{"compound": "alpha-As2Se3", "system": "Pt interstitial defect (Pt_i)", "method": "DFT-HSE06", "remark": "a lower state may be missing; spin-orbit coupling matters here, and is left out; less sure for a partly filled d or f shell; this method missed its lab check", "transition level above valence band (+2/0) [eV]": 0.81, "transition level below conduction band (+2/0) [eV]": 1.23, "transition level above valence band (0/-2) [eV]": 1.73, "transition level below conduction band (0/-2) [eV]": 0.31}
{"compound": "rhombohedral BaTiO3", "system": "Er substituting for Ti (ErTi)", "method": "r²SCAN with HSE06 band edges", "remark": "the host's gap is unsure; the carriers probably lie mostly on the host's atoms; this method missed its lab check; 4f levels left out", "transition level above valence band (+1/-1) [eV]": 0.49, "transition level below conduction band (+1/-1) [eV]": 3.47}
{"compound": "trigonal Te", "space_group": "P3_121, trigonal", "system": "H interstitial defect (H_i)", "method": "DD-RSH-CAM + a hydrogenic model with r²SCAN's band mass", "remark": "an unsure finite-size correction; spin-orbit coupling matters here, and is left out; this method missed its lab check", "transition level above valence band (+1/0) [eV]": 0.41, "transition level below conduction band (+1/0) [eV]": 0.00}
{"compound": "ordered AlSb0.125As0.875", "space_group": "F-43m, cubic", "system": "Sn substituting for As (SnAs), site 24g of an ordered alloy, 4 Al neighbours, ⟨d⟩ = 2.47 Å", "method": "DD-RSH-CAM", "remark": "this method missed its lab check", "transition level above valence band (+1/0) [eV]": 0.38, "transition level below conduction band (+1/0) [eV]": 1.41, "transition level above valence band (0/-1) [eV]": 0.84, "transition level below conduction band (0/-1) [eV]": 0.94}
{"compound": "ordered Ga0.125Al0.875N", "space_group": "Cm, monoclinic", "system": "K substituting for Al (KAl), ordered alloy, Wyckoff position 2a, coordinated by 4 N at an average distance of 1.90 Å", "method": "DD-RSH-CAM", "remark": "a lower state may be missing", "transition level above valence band (0/-1) [eV]": 2.25, "transition level below conduction band (0/-1) [eV]": 3.73, "transition level above valence band (-1/-2) [eV]": 2.87, "transition level below conduction band (-1/-2) [eV]": 3.12}
{"compound": "InGaZnO4", "space_group": "P2/m, monoclinic", "system": "Hf-vacancy pair (HfIn–VGa), cation-ordered model, 6-fold O-coordinated In site, mean neighbour distance 2.19 Å, spin moment 1 μB at charge -1 and 0 μB at charge -2", "method": "DFT-r2SCAN", "remark": "this method missed its lab check", "transition level above valence band (-1/-2) [eV]": 0.68, "transition level below conduction band (-1/-2) [eV]": 1.11}
{"compound": "4H-SiC", "space_group": "P6_3mc, hexagonal", "system": "P-C pair (P_C–C_i), quasi-cubic (k) C site, total magnetic moment 1 μB for q = +2 and 0 μB for q = +1, metastable configuration for q = +1", "method": "DD-r²SCAN", "remark": "the pair isn't bound at some charges", "transition level above valence band (+2/+1) [eV]": 1.38, "transition level below conduction band (+2/+1) [eV]": 2.12}
{"compound": "m-ZrO2", "system": "C interstitial defect (C_i), total magnetic moment 0 μB for q = +2 and 1 μB for q = +1", "method": "HISS", "remark": "one charge is never the lowest (negative U); this method missed its lab check", "transition level above valence band (+2/+1) [eV]": 4.28, "transition level below conduction band (+2/+1) [eV]": 1.86}